1. FePtPdNi in No. 160: DFT (r2SCAN) near-Fermi-level density of states (DOS, window half-width ≈ 0.2 eV) 0.826 states/eV per atom, ⟨vF⟩ 3.967 10⁵ m/s, spin polarisation near the Fermi level -63.33 %, largest on-site spin moment 3.210 μB
2. Ge2SeTe in R3m, neutral Te vacancy, 28-atom cell, from the pure elements: DFT (r2SCAN) (remark: doubtful: it includes the strain energy of another functional's geometry) formation energy E_f 2.5 eV